{"compound": "Si(100)-(2×1), with one Br on each dimer atom", "system": "one impact of a neutral 35 eV Ar atom, incident along the normal, aimed at a point 0.1 Å from the highest atom, which is Br, on a line that passes 0.10 Å from Br 2.1 Å above the top and 0.70 Å from Si at the top, slab at 0 K", "method": "RPBE on r²SCAN geometries", "remark": "not checked against measurements; one trajectory, not a mean", "lasting change in total energy on going from the undisturbed target and free incident particle to the relaxed target plus any departed particles at rest [eV]": 1.81}